HNMe2 adsorbed on AlN(10-10), with one OH on each top Al and one H on each top N, coverage 1.08 per nm², intact
functional: r2SCAN+rVV10
remark: the surface is metastable, as it has a lower form
shortest donor-H-to-acceptor distance in O-H···N hydrogen bonds from the surface: 1.71 Å

SiMe3Cl adsorbed on α-quartz SiO2(10-10) with 7.6 vicinal silanols per nm², coverage 0.76 per nm², intact
functional: r2SCAN+rVV10
shortest donor-H-to-acceptor distance in O-H···Cl hydrogen bonds from the surface: 2.21 Å
largest change in Si-Cl bond length on adsorption: 0.031 Å

N2 on GaN(0001) with 75% of top Ga sites capped by OH and 25% by H2O, coverage 0.95 per nm², intact
functional: r2SCAN+rVV10
remark: the slab has an unscreened polarization field; the surface is metastable, as it has a lower form
shortest donor-H-to-acceptor distance in O-H···N hydrogen bonds from the surface: 2.33 Å
largest N-N bond length change upon adsorption: 0.000 Å